Computed values

Crystal; System; Method; Total outer-water charge (IAO) [e]
aqueous [Ga(H2NSO3)(H2O)5]²⁺; "octahedral, singlet, ligand bound by 1 sulfuryl O; ligand, in any protonation state: sulfamate"; ωB97M-V/SMD//B3LYP-D4 with 12 explicit outer waters; 0.76
aqueous [Ru(C2H7NO)(H2O)4]³⁺; "octahedral, doublet, ligand bound by 1 alcohol OH and 1 amine N, protonated at coordinated alcohol O; ligand, in any protonation state: ethanolamine"; ωB97M-V/SMD//B3LYP-D4 with 12 explicit outer waters; 0.88
[Cd(H2PO4)(H2O)5]+ in water; "octahedral, singlet, ligand bound by 1 phosphoryl O, protonated at phosphoryl O ×2; ligand, in any protonation state: phosphate"; ωB97M-V/SMD//B3LYP-D4 with 12 explicit outer waters; 0.40
aqueous [Zn(C6H4O2)(H2O)4]; "octahedral, singlet, ligand bound by 2 phenolic O; ligand, in any protonation state: catecholate"; ωB97M-V/SMD//B3LYP-D4 with 12 explicit outer waters; -0.04